First-principles data

PBEsol on r²SCAN+rVV10 geometries predicts that a free-standing (011) film of 12 cation layers cut from antipolar orthorhombic (Pbca) HfO2 (indexed on a 10.0 × 5.2 × 5.0 Å cell, bare) (remark: not checked against measurements) has a specific surface energy (mean of both faces) of 1.80 J m⁻², a ΔE vs. bulk monoclinic (P21/c) of 381.1 meV per cation, a polymorph energy of the bulk from which the slab was cut, measured from the monoclinic (P21/c) bulk of 42.3 meV per cation and an absolute electrostatic potential energy difference between the vacuum regions on either side of the slab of 0.00 eV.

harmonic transition-state theory on optB88-vdW//rev-vdW-DF2 predicts that the reaction SiCl2F2* → SiClF2* + Cl* on Si-terminated PtSi(011) (axes b < a < c) (remark: the same calculation in rev-vdW-DF2 missed its lab check on barriers) has a log10 of the forward rate constant in s⁻¹ at 200 °C of 7.0, a log10 of the forward rate constant in s⁻¹ at 300 °C of 7.9, a log10 of the forward rate constant in s⁻¹ at 400 °C of 8.5, a log10 of the reverse rate constant in s⁻¹ at 300 °C, per site at unit coverages of -3.1 and a log10 of the reactive sticking probability at 300 °C of -4.7.

r²SCAN predicts that a Ga atom (bonded to 4 O; 3.41 Å from the defect) at interstitial H (charge -1; as a hydroxyl; nearest metals In at 2.6 Å, Ga at 2.6 Å, Ga at 3.1 Å, In at 3.3 Å and Ga at 3.4 Å) in amorphous InGaZnO4 of low density (5.53 g/cm³) (remark: not checked against measurements; a learned potential made the glass; metals trap two of the electrons, and in HSE06 such forms are almost never as stable as charge +1; without the cell's charged background, about 0.2 eV higher per unit of positive charge; with the core hole its sign may differ) has a Ga 1s BE shift (initial state only) vs. mean Ga BE of the defect-free film of 0.55 eV and an initial-state chemical shift of the Ga 1s XPS binding energy from the same atom's defect-free value of 0.22 eV.

r²SCAN + Boltzmann transport with a constant relaxation time gives Co2LaB2 (#139) (r2SCAN-relaxed structure) (remark: this method missed its lab check on Hall coefficients for a constant mean free path) a 295 K ordinary Hall coeff. (low field, B along a, − for electrons, + for holes) of 0.102 ×10⁻¹⁰ m³/C, a normal Hall coefficient at 295 K in a weak magnetic field parallel to c (negative for n-type conduction) of 4.34 ×10⁻¹⁰ m³/C and a direction-averaged initial slope dρ_H/dB of the ordinary Hall resistivity at 295 K (negative if electron-like) of 1.52 ×10⁻¹⁰ m³/C.

B2GP-PLYP-D3(BJ)//ωB97X-D3(BJ) gives the gas-phase dissociation SiCl2(py) → SiCl2 + pyridine (py: pyridine) (remark: not checked against measurements) a BDE at 0 K of 1.08 eV.

ωB97X-D3(BJ) predicts that the gas-phase oxidative addition W(CO)5 + Si2H6 → W(SiH3)2(CO)5 (remark: the bond is only partly broken in the product) has a Si–Si distance of the broken bond in the product of 2.77 Å, a Mayer bond order of the broken Si–Si bond in the product of 0.34, a W-Si distance in the product (new bond) of 2.62 Å, a MBO of the newly formed W–Si bond in the product of 0.61 and a W Hirshfeld charge (product) of -0.02 e.

one-shot HSE06 on r²SCAN+rVV10 orbitals and geometries gives a slab model of the orthorhombic Pca21 Hf0.5Zr0.5O2 (011) surface (free-standing, 10 cation layers) (P ∥ c, alternating Hf/Zr planes, unpassivated) (remark: not checked against measurements) a polymorph energy of the bulk from which the slab was cut, measured from the monoclinic (P21/c) bulk of 66.1 meV per cation.

ωB97M-V/SMD//B3LYP-D4 gives the aqueous oxidation of the Si-Si bond of SiH3-SiH3 (a cluster model of silicon) by H2O2 with NH3 (3 additional explicit water molecules, 1 M preassociated etchant, stepwise oxidation) (remark: this method missed its lab check; the change with temperature is unreliable) a free energy of activation ΔG_act (80 °C, max. rise from reactants or any prior minimum) of 95.2 kJ mol⁻¹ and a log10 of the Eyring rate constant per bond (s⁻¹) at 80 °C and 1 M preassociated etchant of -1.2.

harmonic transition-state theory on RPBE//rev-vdW-DF2 gives the reaction Mo((CH3)3CN)2(N(CH3)2)2* → Mo(CH3C(CH2)(CH3)N)((CH3)3CN)(N(CH3)2)2* + H* on Mo(110) precovered with 3.4 C2H5 per nm² (1.75 nm² cell) (remark: the layer rearranges into a higher form than its reference, and a lower one may exist; may be too fast, as any rise to the separated fragments isn't counted) a log10 of the reactive sticking coefficient at 300 °C, neglecting site blocking by the layer of -46.3.

rev-vdW-DF2 + harmonic transition-state theory predicts that diffusion of subsurface C toward the W(110) surface (1.8 C atoms/nm², from the most stable subsurface site within 2.15 Å of the surface to the most stable surface site) has a log₁₀[k(200 °C)/s⁻¹] of 2.6, a log₁₀[k(300 °C)/s⁻¹] of 4.4 and a log₁₀[k(400 °C)/s⁻¹] of 5.7.

r²SCAN+rVV10//rev-vdW-DF2 gives RuCp2 adsorbed on Ru(10-11) (remark: the same calculation in rev-vdW-DF2 missed its lab check on binding energies) a harmonic Gibbs free energy of adsorption at 10 Pa and 200 °C of -0.46 eV, a harmonic Gibbs free energy of adsorption at 10 Pa and 300 °C of -0.21 eV and a harmonic Gibbs free energy of adsorption at 10 Pa and 400 °C of 0.04 eV.

r²SCAN-D4/SMD//B3LYP-D4 predicts that the H3O⁺-promoted hydrolysis of the Si–N bond of the Si3N4 model cluster Si(NH2)3-N(SiH3)2 in water (3 added explicit waters, c(etchant) = 1 mol/L, along the associative path) (remark: this method missed its lab check; in ωB97M-V/SMD it lies below a neighboring minimum, so is no barrier from that side) has a ΔG(TS4) vs. separated reactants (H transfer, 25 °C) of -35.4 kJ mol⁻¹.